Relaxed structures from a DFT study of C on As's site at the Al core of the 90° Shockley partial in AlAs (F-43m)

They can include metastable forms and reference structures, such as a clean host or a free molecule. Learned potentials proposed many of the starting structures, and made any amorphous part.

The defect in the dipole's cell (Al288As287C, net moment 1 μB), relaxed in r2SCAN:
576
Lattice="19.6482 -19.728 0.0167 22.0094 19.728 -0.0284 0 0 16.0645" pbc="T T T"
Al 22.749 -16.023 0.016
As 15.681 -13.553 0.011
As 22.638 -13.561 0.008
Al 18.01 -12.727 0.011
As 10.988 -10.264 0.023
As 17.977 -10.262 0.007
Al 20.304 -9.448 0.005
As 20.341 -6.985 0.003
As 27.231 -7.005 0.001
Al 22.662 -6.161 0.001
Al 29.542 -6.227 0.022
Al 8.616 -6.119 0.016
As 29.605 -3.756 0.017
As 8.529 -3.657 0.017
As 22.792 -3.697 -0.003
Al 3.817 -2.865 0.012
Al 1.111 0.42 0.015
As 35.475 2.834 0.01
As 21.164 2.873 -0.008
C 14.359 3.034 -0.009
Al 16.255 3.626 -0.008
Al 23.497 3.712 -0.009
Al 37.803 3.712 -0.014
As 16.694 6.093 0.004
As 30.648 6.117 0.039
As 23.623 6.17 -0.002
Al 18.984 6.944 -0.002
Al 25.953 6.987 0.005
Al 32.986 6.974 0.005
As 12.16 9.417 -0.01
As 19.042 9.412 0.005
As 25.996 9.452 0.001
Al 14.459 10.213 0.027
Al 21.342 10.26 -0.004
Al 28.323 10.282 0.012
As 21.316 12.727 -0.008
As 28.303 12.75 -0.005
Al 16.72 13.479 -0.003
Al 23.624 13.56 -0.011
As 23.513 16.023 -0.022
Al 18.885 16.829 -0.022
As 3.451 -0.416 0.075
Al 8.015 0.423 0.06
Al 14.178 1.075 0.134
Al 30.628 3.634 0.099
As 14.43 12.662 0.073
Al 31.921 -3.024 0.23
As 32.476 -0.614 0.744
Al 11.573 0.681 1.506
Al 13.436 3.692 1.639
As 34.778 -0.618 1.75
As 12.253 -3.585 1.863
Al 14.668 -2.765 1.946
As 28.848 -0.478 1.941
Al 24.361 0.427 1.931
As 17.653 2.89 1.933
As 11.068 3.022 1.893
As 16.983 -16.84 2.014
Al 19.299 -16.011 2.019
As 19.177 -13.553 2.017
As 26.074 -13.525 1.992
Al 14.48 -12.757 2.021
Al 21.492 -12.735 2.015
As 14.476 -10.274 2.014
As 21.454 -10.276 2.011
As 28.342 -10.281 1.997
Al 23.763 -9.451 2.011
Al 30.66 -9.537 2.01
Al 9.824 -9.4 2.035
Al 16.812 -9.437 2.016
As 30.645 -7.099 2.017
As 16.854 -6.964 2.016
As 23.79 -6.993 2.008
As 9.839 -6.907 2.023
Al 19.196 -6.155 2.011
Al 26.101 -6.19 2.006
Al 12.19 -6.069 1.955
As 5.036 -3.668 2.028
As 19.329 -3.693 2.013
As 26.196 -3.726 1.999
Al 35.15 -3.051 2.018
Al 21.669 -2.86 2.001
Al 28.503 -2.94 2.016
As 22.011 -0.41 1.98
As 15.138 -0.322 1.97
Al 17.477 0.443 2.006
Al 39.325 0.434 1.97
As 4.245 2.871 2.004
As 24.676 2.877 1.987
Al 34.197 3.589 2.021
Al 19.981 3.699 1.972
Al 27.045 3.679 2.001
Al 6.509 3.757 1.971
As 13.323 6.146 1.966
As 27.133 6.149 2.008
As 34.148 6.086 2.004
As 20.153 6.155 2.002
Al 8.725 7.005 1.951
Al 15.597 6.98 1.991
Al 22.463 6.991 2.003
Al 29.479 6.962 2.05
As 15.612 9.425 2.029
As 29.511 9.448 2.021
As 22.511 9.455 2.005
Al 17.904 10.244 2.011
Al 24.829 10.286 2.006
As 17.868 12.701 2.014
As 24.808 12.753 2.001
Al 20.155 13.544 2.001
Al 27.13 13.594 2.005
As 20.039 16.005 1.987
Al 22.327 16.849 1.984
As 21.995 19.306 1.985
Al 32.934 -6.314 2.123
Al 7.363 -2.79 2.059
Al 4.664 0.426 2.054
As 7.054 -0.339 2.176
As 31.761 2.783 2.154
As 32.891 -3.875 2.266
Al 31.077 0.41 2.477
As 11.834 -0.396 3.724
Al 11.194 -2.773 3.929
As 38.119 -0.423 3.92
Al 27.698 0.412 3.897
Al 35.74 0.418 3.888
As 14.302 2.909 3.88
Al 9.919 3.799 3.947
As 20.452 -16.848 4.026
Al 22.757 -16.023 4.03
As 15.68 -13.562 4.024
As 22.637 -13.567 4.023
Al 18.008 -12.733 4.023
Al 24.937 -12.745 4.017
As 10.99 -10.272 4.035
As 17.98 -10.269 4.019
As 24.889 -10.292 4.017
Al 20.305 -9.453 4.019
Al 27.194 -9.502 4.008
Al 13.317 -9.397 4.015
As 27.187 -7.06 4.015
As 20.343 -6.991 4.015
As 13.338 -6.906 3.994
Al 29.504 -6.35 4.024
Al 22.661 -6.163 4.014
Al 15.69 -6.089 4.01
Al 8.682 -6.011 4.036
As 29.492 -3.927 4.009
As 36.284 -3.776 4.047
As 22.786 -3.703 4.008
As 15.781 -3.607 4.002
As 8.712 -3.493 4.041
Al 3.796 -2.871 4.027
Al 25.104 -2.881 4.004
Al 18.176 -2.842 4.01
As 3.457 -0.418 4.016
As 18.53 -0.4 4.046
As 25.396 -0.424 3.972
Al 1.133 0.425 3.998
Al 20.883 0.428 4.005
Al 14.116 0.461 4.047
As 28.203 2.838 4.031
As 21.154 2.88 3.98
As 35.454 2.861 4.01
As 7.613 3.015 3.99
Al 16.609 3.678 3.993
Al 23.496 3.707 3.989
Al 37.8 3.704 3.988
As 16.714 6.144 4.009
As 9.871 6.236 3.957
As 23.632 6.171 4.005
Al 12.188 6.961 3.971
Al 19.011 6.968 4.012
Al 25.963 6.997 4.011
Al 32.988 6.964 4.019
As 12.164 9.411 4.002
As 19.051 9.427 4.016
As 26.016 9.471 4.011
Al 14.467 10.196 4.042
Al 21.35 10.266 4.014
Al 28.347 10.319 4.021
As 21.315 12.728 4.009
As 28.358 12.807 4.009
Al 16.721 13.492 4.031
Al 23.62 13.558 4.006
As 23.5 16.018 3.994
Al 18.881 16.849 3.985
Al 30.614 3.628 4.15
As 30.643 6.11 4.082
As 14.448 12.635 4.089
Al 31.702 -3.049 4.269
Al 8.054 0.61 4.281
As 31.185 -0.629 4.803
Al 10.369 0.61 5.4
As 28.872 -0.625 5.779
As 34.807 -0.482 5.928
Al 39.307 0.423 5.938
As 10.998 2.936 5.943
Al 13.283 3.732 5.949
As 16.965 -16.849 6.027
Al 19.289 -16.021 6.034
As 19.17 -13.559 6.035
As 26.076 -13.529 6.037
Al 14.514 -12.718 6.032
Al 21.487 -12.744 6.033
As 21.446 -10.283 6.03
As 28.346 -10.282 6.017
As 14.491 -10.246 6.019
Al 23.756 -9.461 6.024
Al 30.664 -9.532 6.032
Al 9.826 -9.402 6.042
Al 16.823 -9.422 6.022
As 30.648 -7.086 6.048
As 16.86 -6.954 6.008
As 23.775 -7.006 6.025
As 9.84 -6.91 6.04
Al 19.2 -6.151 6.019
Al 26.087 -6.22 6.025
Al 12.188 -6.058 6.022
As 26.157 -3.766 6.022
As 5.009 -3.7 6.026
As 19.331 -3.693 6.009
As 12.248 -3.568 6.023
Al 28.467 -3.048 6.007
Al 21.67 -2.86 6.013
Al 35.126 -2.949 6.037
Al 7.322 -2.807 6.035
As 22.015 -0.411 6.007
Al 24.337 0.441 5.993
As 4.241 2.878 6.024
As 17.731 2.871 6.014
As 24.652 2.89 6.007
Al 20.044 3.695 6.009
Al 27.011 3.703 6.013
Al 6.521 3.751 6.025
As 13.298 6.178 5.999
As 20.165 6.157 6.019
As 27.122 6.167 6.026
As 34.195 6.164 6.026
Al 8.73 7.001 5.982
Al 15.6 6.967 6.023
Al 22.475 6.988 6.016
As 22.515 9.451 6.02
As 29.506 9.463 6.036
Al 17.908 10.235 6.026
Al 24.831 10.276 6.019
As 17.878 12.688 6.028
As 24.8 12.739 6.013
Al 20.159 13.553 6.015
Al 27.119 13.572 6.012
As 20.04 16.018 5.997
Al 22.33 16.859 6
As 22.013 19.319 5.976
Al 32.945 -6.308 6.109
Al 14.66 -2.776 6.053
As 6.755 -0.408 6.112
Al 4.483 0.416 6.068
Al 17.377 0.428 6.067
Al 34.273 3.699 6.052
Al 29.466 6.984 6.064
As 15.611 9.416 6.05
As 32.909 -3.865 6.196
As 14.996 -0.333 6.178
As 31.939 2.834 6.174
Al 32.592 0.453 6.488
As 10.227 -0.406 7.69
Al 10.838 -2.785 7.94
As 25.546 -0.415 7.946
Al 27.93 0.419 7.912
Al 35.964 0.398 7.889
As 20.451 -16.849 8.044
Al 22.757 -16.023 8.049
As 15.682 -13.553 8.043
As 22.643 -13.561 8.042
Al 18.009 -12.722 8.043
Al 24.937 -12.707 8.034
As 17.974 -10.255 8.037
As 24.906 -10.256 8.033
Al 27.219 -9.466 8.028
Al 13.323 -9.422 8.032
Al 20.303 -9.444 8.037
As 20.337 -6.98 8.034
As 27.233 -7.009 8.034
As 13.366 -6.948 8.008
Al 22.658 -6.157 8.032
Al 15.715 -6.133 8.028
As 29.607 -3.765 8.05
As 36.279 -3.798 8.025
As 15.845 -3.676 8.022
As 22.785 -3.691 8.027
Al 3.817 -2.86 8.045
Al 18.208 -2.862 8.027
Al 25.11 -2.864 8.021
As 18.583 -0.423 8.016
As 38.269 -0.432 7.978
Al 20.897 0.428 8.007
As 35.476 2.834 8.042
As 7.646 2.877 8.017
As 21.183 2.88 8.024
As 28.226 2.861 8.003
As 14.395 3.029 8.023
Al 23.51 3.715 8.023
Al 37.804 3.712 8.019
Al 9.902 3.764 7.962
Al 16.681 3.759 8.03
As 9.864 6.205 7.986
As 16.753 6.2 8.038
As 23.628 6.173 8.03
Al 12.171 6.971 8.015
Al 19.047 7.002 8.032
Al 25.957 6.988 8.037
Al 32.984 6.974 8.037
As 12.161 9.411 8.023
As 19.066 9.454 8.038
As 25.997 9.453 8.033
Al 21.365 10.283 8.029
Al 28.323 10.28 8.045
As 21.324 12.744 8.025
As 28.298 12.745 8.028
Al 16.721 13.479 8.03
Al 23.631 13.569 8.022
As 23.515 16.029 8.01
Al 18.885 16.83 8.01
As 10.987 -10.264 8.055
Al 29.547 -6.239 8.055
Al 8.609 -6.124 8.051
As 8.519 -3.668 8.052
As 3.448 -0.412 8.113
Al 1.11 0.421 8.051
Al 7.939 0.404 8.082
Al 30.623 3.634 8.13
As 30.645 6.117 8.071
Al 14.461 10.209 8.06
As 14.431 12.658 8.106
Al 31.921 -3.027 8.262
Al 13.981 0.631 8.275
As 32.475 -0.615 8.776
Al 11.664 0.605 9.397
As 34.778 -0.619 9.783
As 12.26 -3.572 9.891
As 16.985 -16.84 10.046
As 19.178 -13.551 10.048
As 26.079 -13.53 10.029
Al 21.494 -12.735 10.047
As 14.475 -10.272 10.046
As 21.454 -10.274 10.042
As 28.346 -10.288 10.034
Al 23.763 -9.45 10.042
As 23.789 -6.991 10.037
Al 19.192 -6.152 10.045
Al 26.1 -6.189 10.036
Al 12.191 -6.055 9.985
As 19.325 -3.69 10.049
As 26.194 -3.724 10.029
Al 21.666 -2.855 10.034
Al 28.502 -2.941 10.045
Al 14.7 -2.796 10.017
As 28.845 -0.478 9.97
As 22.016 -0.405 10.016
Al 24.365 0.43 9.965
Al 39.328 0.435 10.005
As 4.253 2.872 10.041
As 10.986 2.928 9.964
As 17.757 2.875 10.04
As 24.671 2.881 10.031
Al 20.056 3.707 10.042
Al 27.042 3.681 10.037
Al 6.523 3.751 10.013
As 34.147 6.086 10.035
As 13.303 6.226 10.045
As 20.172 6.166 10.042
As 27.132 6.15 10.042
Al 8.732 6.998 10
Al 22.479 7 10.041
As 22.519 9.463 10.04
Al 17.907 10.25 10.048
Al 24.835 10.29 10.041
As 17.869 12.706 10.048
As 24.811 12.756 10.034
Al 20.157 13.548 10.035
Al 27.132 13.595 10.038
As 20.04 16.008 10.02
Al 22.329 16.852 10.018
As 22.001 19.309 10.025
Al 19.302 -16.01 10.051
Al 14.479 -12.756 10.052
Al 30.667 -9.553 10.055
Al 9.826 -9.398 10.068
Al 16.811 -9.432 10.05
As 30.649 -7.112 10.053
As 16.849 -6.958 10.055
As 9.842 -6.906 10.055
As 5.035 -3.668 10.06
Al 35.15 -3.053 10.051
Al 7.362 -2.79 10.095
As 15.277 -0.405 10.083
Al 4.662 0.425 10.098
Al 17.55 0.419 10.054
Al 34.196 3.589 10.053
Al 13.251 3.793 10.056
Al 15.61 6.982 10.054
Al 29.479 6.963 10.083
As 15.614 9.428 10.065
As 29.511 9.449 10.055
Al 32.935 -6.318 10.156
As 7.045 -0.34 10.23
As 31.759 2.783 10.185
As 32.891 -3.878 10.298
Al 31.075 0.41 10.507
As 11.822 -0.388 11.711
Al 27.698 0.412 11.929
Al 35.739 0.418 11.92
As 24.889 -10.293 12.048
Al 20.305 -9.452 12.05
Al 27.194 -9.501 12.041
Al 13.316 -9.395 12.047
As 27.187 -7.059 12.045
As 20.343 -6.99 12.047
As 13.338 -6.904 12.025
Al 22.66 -6.162 12.044
As 29.492 -3.927 12.038
As 22.785 -3.702 12.039
Al 25.103 -2.88 12.035
Al 11.206 -2.752 11.96
As 25.396 -0.423 12.007
As 38.118 -0.423 11.953
Al 1.143 0.425 12.04
As 35.454 2.862 12.04
As 7.618 3.017 12.049
Al 16.604 3.674 12.047
Al 23.501 3.709 12.046
Al 37.8 3.704 12.019
Al 9.935 3.776 12.021
As 9.875 6.219 12.004
As 23.635 6.173 12.046
Al 19.01 6.967 12.048
Al 25.966 6.999 12.048
As 26.017 9.473 12.046
Al 21.35 10.267 12.047
As 21.316 12.729 12.042
As 28.36 12.808 12.041
Al 23.621 13.559 12.039
As 23.503 16.019 12.027
Al 18.881 16.849 12.019
As 20.455 -16.848 12.059
Al 22.76 -16.025 12.064
As 15.679 -13.562 12.055
As 22.638 -13.568 12.056
Al 18.008 -12.733 12.054
Al 24.939 -12.745 12.05
As 10.991 -10.272 12.068
As 17.979 -10.269 12.051
Al 29.504 -6.349 12.054
Al 15.692 -6.094 12.064
Al 8.685 -6.008 12.066
As 36.284 -3.777 12.081
As 15.788 -3.618 12.083
As 8.72 -3.493 12.07
Al 3.799 -2.871 12.059
Al 18.181 -2.842 12.055
As 3.471 -0.416 12.068
As 18.577 -0.404 12.104
Al 14.114 0.438 12.052
Al 20.912 0.428 12.058
As 28.204 2.838 12.064
As 14.3 2.898 12.106
As 21.161 2.883 12.068
As 16.714 6.141 12.061
As 30.644 6.111 12.114
Al 12.186 6.958 12.08
Al 32.988 6.964 12.051
As 12.162 9.409 12.065
As 19.051 9.427 12.051
Al 14.465 10.195 12.083
Al 28.348 10.32 12.054
As 14.448 12.634 12.124
Al 16.721 13.491 12.066
Al 30.614 3.628 12.182
Al 31.701 -3.049 12.3
Al 8.084 0.618 12.324
As 31.185 -0.628 12.833
Al 10.421 0.642 13.418
As 28.873 -0.624 13.81
As 19.338 -3.697 14.049
Al 28.467 -3.046 14.036
As 34.806 -0.481 13.959
Al 24.346 0.439 14.036
Al 39.306 0.423 13.97
As 11.092 2.943 14.005
Al 8.73 7.002 14.019
As 24.8 12.738 14.045
Al 20.156 13.549 14.049
Al 27.12 13.572 14.043
As 20.04 16.015 14.03
Al 22.329 16.857 14.033
As 22.011 19.317 14.009
As 16.964 -16.849 14.058
Al 19.288 -16.021 14.064
As 19.168 -13.561 14.065
As 26.074 -13.526 14.073
Al 14.514 -12.718 14.063
Al 21.485 -12.744 14.064
As 21.445 -10.283 14.061
As 28.343 -10.28 14.05
As 14.492 -10.247 14.051
Al 23.754 -9.461 14.053
Al 30.656 -9.516 14.076
Al 9.827 -9.401 14.075
Al 16.826 -9.429 14.058
As 30.644 -7.074 14.083
As 16.866 -6.964 14.052
As 23.775 -7.006 14.055
As 9.843 -6.908 14.071
Al 32.943 -6.305 14.141
Al 19.204 -6.155 14.055
Al 26.086 -6.219 14.055
Al 12.191 -6.059 14.053
As 26.157 -3.765 14.052
As 5.014 -3.698 14.059
As 12.25 -3.57 14.055
Al 21.676 -2.864 14.05
Al 35.125 -2.948 14.069
Al 7.331 -2.814 14.06
Al 14.646 -2.745 14.117
As 22.028 -0.417 14.059
Al 4.52 0.416 14.114
Al 17.376 0.446 14.084
As 4.238 2.875 14.062
As 17.637 2.889 14.114
As 24.662 2.887 14.052
Al 19.975 3.692 14.076
Al 27.017 3.703 14.05
Al 34.274 3.699 14.084
Al 6.512 3.754 14.066
As 13.313 6.09 14.074
As 20.149 6.15 14.057
As 27.125 6.167 14.061
As 34.196 6.164 14.058
Al 15.581 6.959 14.082
Al 22.463 6.983 14.053
Al 29.468 6.985 14.098
As 15.607 9.409 14.086
As 22.509 9.446 14.054
As 29.507 9.465 14.069
Al 17.903 10.227 14.062
Al 24.827 10.274 14.053
As 17.876 12.681 14.061
As 32.908 -3.863 14.228
As 6.81 -0.407 14.17
As 14.974 -0.277 14.224
As 31.94 2.834 14.205
Al 13.455 3.61 14.361
Al 32.591 0.454 14.519
As 10.368 -0.384 15.742
Al 27.936 0.418 15.947
Al 35.962 0.399 15.92
As 13.367 -6.95 16.04
Al 10.857 -2.798 15.979
As 25.554 -0.42 15.984
As 38.267 -0.433 16.008
Al 20.878 0.423 16.045
As 28.234 2.859 16.036
Al 9.904 3.765 15.961
As 9.874 6.211 16.015
Al 12.191 6.976 16.042
As 20.445 -16.85 16.075
Al 24.93 -12.703 16.065
As 24.901 -10.252 16.064
Al 27.214 -9.461 16.058
Al 13.325 -9.424 16.064
Al 15.713 -6.131 16.062
As 36.278 -3.798 16.057
As 15.847 -3.669 16.056
Al 18.212 -2.857 16.06
Al 25.115 -2.867 16.054
As 18.554 -0.417 16.054
As 7.651 2.882 16.051
